{"formula": "cyclo[C(CH2)CHCHCHCH](ads) on Pt(111)", "xc": "rev-vdW-DF2", "minimum bond length from adsorbed-species carbon to surface platinum [Å]": 2.12, "maximum C–C bond distance in the adsorbate [Å]": 1.49}